HSE06 on r2SCAN geometries run on low-density a-InGaZnO₄ model with ρ = 5.53 g·cm⁻³, O atom (bonded to 2 In and 2 Zn; 3.23 Å from the defect) at an O vacancy (charge 0; the missing O was bonded to 1 In and 2 Ga; nearest metals Ga at 1.6 Å, In at 1.7 Å, Ga at 2.5 Å, Zn at 3.0 Å and Ga at 3.5 Å) (remark: such values missed their lab check; a learned potential made the glass) finished: oxygen-17 quadrupolar coupling C_Q = -4.28 MHz